Crystal, Symmetry, Theory, Bulk resistivity at room temperature [uOhm cm]
CuMg₂Sc, #99, DFT-PBEsol, 12.0